Formula; Symmetry; System; Method; Remark; Result
orthorhombic CdNiRhO₄; Imma, no. 74; -; r2SCAN+U; -; "density ρ 6.82 g/cm³; ΔE vs. competing phases 19 meV/atom; total density of states (TDOS) at E_F 0.40 per eV per atom"
orthorhombic Sr₂LaCoO₅; Ccce, no. 68; -; r2SCAN+U; -; net spin moment 0.00 μ_B/atom
C15 LaNi₂(311) surface; -; no spin; r2SCAN; -; work function 2.49 eV
trigonal Sr₃Ag₂Hg₂P₄(0001) surface; P3̄m1, no. 164; -; r2SCAN+rVV10; -; surface formation energy 0.45 J/m^2
tetragonal V₄CuGa₃; P4̄m2, no. 115; -; r2SCAN; -; energy advantage of parallel spin alignment over the best alternative arrangement -82 meV per magnetic atom
TbFeSi; I41md; -; r2SCAN; -; average volume per atom 19.1 Å³ per atom
monoclinic Ti₂ON₂; C2/c, no. 15; -; HSE06; -; calculated band gap 2.11 eV
Ti5Co5Sn2C3; I4/mmm; -; r2SCAN; -; "density ρ 7.29 g/cm³; ΔE vs. competing phases 34 meV/atom; cohesive energy 5.65 eV atom⁻¹; total density of states (TDOS) at E_F 0.24 per eV per atom"
monoclinic AuSnF₃; P2₁, no. 4; -; r2SCAN+rVV10; -; average volume per atom 15.5 Å³ per atom
monoclinic Cu₇MnFe₁₀O₂₄(110) surface; C2/m, no. 12; -; r2SCAN; may be polar; surface formation energy 1.25 J/m^2
tetragonal NdTi₅Sb; I4/mmm, no. 139; -; r2SCAN; "4f moments left out; the magnetic order is undecided"; net spin moment 0.08 μ_B/atom
tetragonal K₂SrTc₂O₅F₂; I4/mmm, no. 139; -; r2SCAN; -; "maximum on-site magnetic moment 1.41 μ_B; saturation magnetic polarisation J_s 0.00 T; energy advantage of parallel spin alignment over the best alternative arrangement -432 meV per magnetic atom"
trigonal BiRuTcO₆; P312, no. 149; -; r2SCAN; -; net spin moment 0.00 μ_B/atom
tetragonal AlZrMoS₅; I4̄m2, no. 119; -; r2SCAN+rVV10; -; average volume per atom 19.7 Å³ per atom
rhombohedral Mo₂O₃ (dimolybdenum trioxide); R3̄c, no. 167; -; r2SCAN+U; -; "maximum on-site magnetic moment 1.71 μ_B; saturation magnetic polarisation J_s 0.00 T; energy advantage of parallel spin alignment over the best alternative arrangement -309 meV per magnetic atom"
Sm16AsS15; P4/mmm; -; the free ion's multiplets; -; free-ion μ_eff of the f ion at 300 K 1.6 μ_B